DFT results

At the DFT (PBEsol) level, selenium-site antimony (Sb(Se)) in hexagonal NaSe (sodium diselenide) (space group P63/mmc) (sublattice concentration 1/16) shows a substitution energy of 1.55 eV.
According to DFT (PBEsol), Co substituting for Fe in NaFeS2O8 (space group C2/m) (1 in 4) (remark: not the ground state) has a substitution energy of 1.16 eV.
According to DFT (PBEsol), aluminum-site tin (Sn(Al)) (site 1 of 2) in D022 niobium trialuminide (sublattice concentration 1/27) has a substitution energy of 1.18 eV.
At the DFT (PBEsol) level, sulfur-site niobium (Nb(S)) in monoclinic SO3 (sulfur trioxide) (space group P21/c) (sublattice concentration 1/8) (remark: doubtful: it includes the strain energy of another functional's geometry) shows a substitution energy of -3.12 eV.
According to DFT (r2SCAN), selenium-site phosphorus (P(Se)) (3-fold site) in monoclinic Bi2Se3O10 (space group C2/c) (sublattice concentration 1/6) has a substitution energy of -3.96 eV.
According to SOGGA11, platinum-site nickel (Ni(Pt)) (site 2 of 4) in tetragonal Sc2NbPt9 (space group P4/mmm) (sublattice concentration 1/18) has a substitution energy of 0.58 eV.
At the r²SCAN-L level, selenium-site bromine (Br(Se)) (site 1 of 3) in triclinic Nb2W2S5Se3 (space group P1) (sublattice concentration 1/6) (remark: doubtful: it includes the strain energy of another functional's geometry) shows a substitution energy of 0.86 eV.
According to MACE-MPA-0 (machine-learned potential), Ge substituting for Si (7-fold site) in Pd2AuSi4 (space group R-3m) (1 in 28) has a substitution energy of 0.15 eV.
At the SOGGA level, zinc-site indium (In(Zn)) in tetragonal MnNi6Zn (space group P4/mmm) (sublattice concentration 1/4) (remark: doubtful: it includes the strain energy of another functional's geometry) shows a substitution energy of 0.38 eV.
According to TM, As substituting for Se in Ag3TeSe3Br (space group R3m) (1 in 12) (remark: doubtful: it includes the strain energy of another functional's geometry) has a substitution energy of 0.92 eV.
At the DFT (PBEsol) level, Ti substituting for Cr (site 1 of 3) in TlCr5Se8 (space group P-1) (1 in 10) shows a substitution energy of -1.74 eV.
According to SevenNet-0 (machine-learned potential), Sn substituting for As (site 2 of 2) in Ca8As5S (space group I-4) (1 in 10) has a substitution energy of 1.50 eV.
According to DFT (r2SCAN), silver-site cadmium (Cd(Ag)) (site 3 of 3) in monoclinic Ag2Cu (space group C2/m) (sublattice concentration 1/24) has a substitution energy of -0.26 eV.
According to DFT-LDA, silicon-site bismuth (Bi(Si)) in hexagonal Nb5Si3 (pentaniobium trisilicide) (space group P63/mcm) (sublattice concentration 1/12) (remark: doubtful: it includes the strain energy of another functional's geometry) has a substitution energy of 2.76 eV.
According to BEEF-vdW, iron-site zinc (Zn(Fe)) (next to 2 Fe and 10 Mn) in orthorhombic Mn13Fe3 (space group Amm2) (sublattice concentration 1/6) (remark: doubtful: it includes the strain energy of another functional's geometry) has a substitution energy of 7.27 eV.
According to DFT (r2SCAN), tin-site bismuth (Bi(Sn)) (site 2 of 2) in trigonal Zr2Sn3S10 (space group P-3m1) (sublattice concentration 1/9) (remark: doubtful: it includes the strain energy of another functional's geometry) has a substitution energy of 1.41 eV.
According to hybrid DFT (HSE06), zinc-site mercury (Hg(Zn)) in hexagonal Cd2ZnS3 (space group P63mc) (sublattice concentration 1/6) (remark: doubtful: it includes the strain energy of another functional's geometry) has a substitution energy of 1.22 eV.
According to DFT (PBEsol), gallium-site tin (Sn(Ga)) (site 2 of 2) in orthorhombic Ga3AlP2Sb2 (space group Cmm2) (sublattice concentration 1/12) has a substitution energy of 1.09 eV.
According to hybrid DFT (HSE06), P substituting for S (site 2 of 2) in MgCd2S3 (space group Immm) (1 in 15) has a substitution energy of 2.97 eV.
At the hybrid DFT (HSE06) level, zinc-site magnesium (Mg(Zn)) in tetragonal Sr2ZnSi2O7 (strontium zinc silicate) (space group P-421m) (sublattice concentration 1/4) shows a substitution energy of -2.56 eV.
According to DFT-LDA, titanium-site hafnium (Hf(Ti)) in tetragonal TiPd2 (space group I4/mmm) (sublattice concentration 1/9) (remark: doubtful: it includes the strain energy of another functional's geometry) has a substitution energy of -0.47 eV.
According to r²SCAN+D3(BJ), Hg substituting for Tl in NaTl2AlF6 (space group Fm-3m) (1 in 8) has a substitution energy of 2.50 eV.
According to hybrid DFT (HSE06), calcium-site zinc (Zn(Ca)) in cubic calcium fluoride (sublattice concentration 1/8) has a substitution energy of 5.31 eV.
At the hybrid DFT (HSE06) level, zinc-site gallium (Ga(Zn)) in triclinic BaZnP2O7 (barium zinc pyrophosphate) (space group P-1) (sublattice concentration 1/4) shows a substitution energy of 1.73 eV.